Simulation summary

Crystal & Symmetry & Case & Theory & Remark & Result \\
\hline
triclinic Y$_{4}$O$_{5}$ (yttrium oxide) & P-1, #2 & - & r2SCAN meta-GGA & - & computed band gap 0.0 eV \\
triclinic Ca$_{2}$Bi$_{2}$P$_{3}$O$_{12}$Cl & P1, #1 & - & r2SCAN+rVV10 & the crystal is unstable & energy to give off O2 4.21 eV per molecule \\
triclinic Sr$_{3}$LaMo$_{3}$O$_{12}$ (strontium lanthanum molybdenum oxide) & P-1, #2 & (001) slab & r2SCAN meta-GGA & - & surface energy 0.6 J/m2 \\
trigonal Ti$_{2}$SnSe$_{6}$ (titanium tin selenide) & P-31m, #162 & - & r2SCAN+rVV10 & - & volume 24 Å³/atom \\